{"formula": "α-Al₂O₃(0001) surface without adsorbates", "case": "band of the antisymmetric C-H stretch of CH3 bonded to Si (mixed with the antisymmetric C-H stretch of CH3 bonded to N; 4 modes per cell) at the reacting site after the step SiMe2(NMe2)2 → SiMe2(NMe2)* + NMe2*, in-plane cell area of 1.4 nm²", "xc": "r2SCAN+rVV10", "remark": "such values missed their lab check in r2SCAN+rVV10; other bonds also changed, which the equation doesn't show; the product may have lower forms", "lowest harmonic frequency in the band [cm-1]": 3077, "harmonic vibrational frequency of the band's highest mode [cm-1]": 3127, "harmonic vibrational wavenumber for light polarised along the surface normal [cm-1]": 3105, "ω_harm (E ∥ surface) [cm-1]": 3086}
{"formula": "Si₂H₆* → SiH₃SiH₂* + H* on Co/Si-terminated CoSi(100) with 2.6 acac per nm²", "case": "1.56 nm² cell, acac: acetylacetonate", "xc": "r2SCAN+rVV10//rev-vdW-DF2", "remark": "the same calculation in rev-vdW-DF2 missed its lab check on clean surfaces' barriers; the surface itself rearranges; the layer rearranges into a higher form than its reference, and a lower one may exist; it may split as it lands; the slab's lower magnetic state isn't used", "activation energy from the adsorbed reactant [eV]": 0.07}
{"formula": "Si(100)-(2×1) with the dangling bond of every dimer atom saturated by one Cl", "case": "C atom (in C6H18AlN3; bonded to 3 H and N; C-N 1.44 Å; one of 4 alike) of reacted Al(NMe2)3 (turned into C6H18AlClN3 (with Cl from the slab, on Si)), surface coverage 0.85 nm⁻²", "xc": "r2SCAN ΔSCF on r2SCAN+rVV10 geometries", "remark": "its lab check passed, but had no case like this; other products may be lower", "BE(C 1s) relative to E_vac of the surface prior to adsorption (single-line experimental calibration) [eV]": 289.94}
{"formula": "o-ZrO₂ (Pca2₁, polar) with 1.56% of O sites vacant and uncompensated", "case": "(111) film at 0% biaxial strain (Zr₃₂O₆₃ cell), homogeneous polar-to-reversed-polar path via tetragonal symmetry", "xc": "GGA-PBEsol", "remark": "not checked against measurements", "ferroelectric switching barrier [meV per formula unit]": 41.7, "end-point energy difference of the switching path (final minus initial) at fixed dopant arrangement [meV per formula unit]": 0.1, "switched charge density along c divided by two (Ps) [μC/cm²]": 55.4}
{"formula": "non-crystalline In-Zn oxide of metal composition In:Zn = 1:5", "case": "Zn atom (bonded to 3 O; to 4 O without the defect; 2.24 Å from the defect) at an O vacancy (charge +2; the missing O was bonded to 4 Zn; nearest metals Zn at 2.2 Å, Zn at 2.2 Å, Zn at 2.3 Å, Zn at 2.6 Å and In at 2.9 Å)", "xc": "HSE06 on r2SCAN geometries", "remark": "such values missed their lab check; a learned potential made the glass", "⁶⁷Zn C_Q [MHz]": 45.8}
{"formula": "wurtzite InN", "case": "C substitutional on In, q = +1, C relaxed off-site, no electron–phonon scattering, defect density 1e20 cm⁻³", "xc": "HSE06 (partly with r2SCAN force constants) + T-matrix and Boltzmann transport", "remark": "the same calculation in r2SCAN missed its lab check on dopants that give free carriers; the defect's scattering is probably a little low; from a small supercell, whose images affect the defect strongly; rough, as an atom is too loosely held to be harmonic", "average phonon-defect scattering rate at 0.5 THz [ns⁻¹]": 1.7, "average phonon-defect scattering rate at 1 THz [ns⁻¹]": 240, "average phonon-defect scattering rate at 1.5 THz [ns⁻¹]": 26, "average phonon-defect scattering rate at 2 THz [ns⁻¹]": 43, "average phonon-defect scattering rate at 3 THz [ns⁻¹]": 96, "average phonon-defect scattering rate at 4 THz [ns⁻¹]": 110}
{"formula": "Cu3Al", "sg": "Pmmn", "case": "free-standing 0.39 nm thick (010) film, with the a axis shorter than b, 3 atomic layers, both faces Al/Cu-terminated, 300 K, current along [001]", "xc": "PBEsol on rescaled r2SCAN geometries", "remark": "not checked against measurements", "ballistic conductance per unit width [G₀/nm]": 4.20, "ballistic conductance per unit cross-sectional area [×10¹⁵ S/m²]": 0.846, "area-normalized ballistic conductance relative to bulk": 0.884, "electrical conductivity normalized to the bulk value for the same constant relaxation time": 0.731}
{"formula": "amorphous Ga₂O₃", "case": "Ga atom (bonded to 4 O at 1.84 to 1.90 Å) (the lower in coupling of 2 such), defect-free quenched configuration #7", "xc": "HSE06 on r2SCAN geometries", "remark": "such values missed their lab check; a learned potential made the glass; the sign means little, as η is near 1", "⁷¹Ga QCC (C_Q) [MHz]": -15.2}
{"formula": "reaction Ni(EtCp)2* → Ni(EtCp)* + (EtCp)* on Ni/Si-terminated NiSi(111) precovered with 1.3 (EtCp) per nm²", "case": "in-plane cell area 1.54 nm²", "xc": "r2SCAN+rVV10//rev-vdW-DF2", "remark": "the same calculation in rev-vdW-DF2 missed its lab check on clean surfaces' barriers; DFT didn't follow the whole path", "activation energy from the adsorbed reactant [eV]": 1.13, "activation barrier for the back reaction starting from separately adsorbed products [eV]": 3.80}
{"formula": "OH-terminated α-cristobalite SiO₂(101) with 4.9 single Si-OH groups per nm²", "case": "band of the bend of CH bonded to two C and Ru (mixed with the C-C stretch of CH bonded to two C and Ru; the highest in wavenumber of 5 such; 2 modes per cell) at the reacting site before the step O-Ru(C5H5)* + H2O + H2O → O-Ru(OH)* + CpH + H2O (earlier: RuCp2 binds at O-H and loses Cp as CpH), in-plane cell area of 1.6 nm²", "xc": "r2SCAN+rVV10", "remark": "not checked against measurements", "surface-normal component of the infrared intensity per cell [km/mol]": 0.7}
{"formula": "YAl₂", "sg": "Fd3̄m, No. 227", "case": "complex of an Y vacancy and an interstitial N atom", "xc": "PBEsol + defect scattering theory", "remark": "not checked against measurements", "dρ_0/dc (c → 0) [μΩ cm per at.%]": 63.2}
{"formula": "reaction 5 MoH2Cp2(g) + 3 SiCl4(g) + 11 H2(g) → Mo5Si3(s) + 5 CpH(g) + 15/2 C2H4(g) + 5 C2H2(g) + 12 HCl(g)", "xc": "ωB97M-V with measured sublimation enthalpies and rev-vdW-DF2's formation energy of the solid", "remark": "this method missed its lab check", "ΔrH(298 K) [eV]": 13.51}
{"formula": "gas-phase abstraction Mo((CH3)3CN)2Cl2 + OH → Mo(CH3C(CH2)(CH3)N)((CH3)3CN)Cl2 + H2O", "xc": "r2SCAN-D4//ωB97X-D3(BJ)", "remark": "the same calculation in ωB97M-V missed its lab check on transition metals' reaction enthalpies; a species has a lower, rearranged form", "ΔrH(298 K) [kJ mol⁻¹]": -70.9}
{"formula": "monoclinic HfO₂", "case": "complex of an Y substitutional on Hf and a Mg substitutional on Hf, charge 0, spin 1/2, about C1 symmetry, nucleus: Y with 7 O at 2.16 to 2.39 Å, part of the defect, 3.23 Å from the atom with the most spin", "xc": "r2SCAN on HSE06 geometries", "integrated spin magnetization in the atom's Voronoi volume [electrons]": 0.003}
{"formula": "adsorbed AlCl₄ → adsorbed AlCl₃ + adsorbed Cl on η2-CuAl(001) with Al/Cu termination, lattice axes labelled so that b < c < a", "xc": "harmonic transition-state theory on rev-vdW-DF2", "remark": "this method missed its lab check on barriers", "200 °C forward rate constant, log10(k/s⁻¹)": 12.3, "300 °C forward rate constant, log10(k/s⁻¹)": 12.4, "400 °C forward rate constant, log10(k/s⁻¹)": 12.4, "log₁₀(k_−1/s⁻¹), reverse step, per site with θ = 1 for each reacting adsorbate, T = 300 °C": 9.0}
{"formula": "monolayer ZrS2 on a polar monolayer of CuBiP2S6", "case": "√3×√3 on 1×1 cells, rotated by 30°, the polar layer strained to fit, the polar layer's dipole away from ZrS2, which lies on its side without the Cu", "xc": "rev-vdW-DF2", "remark": "not checked against measurements; this method probably binds layers somewhat too strongly", "interlayer binding energy Eb [meV Å⁻²]": 17.53}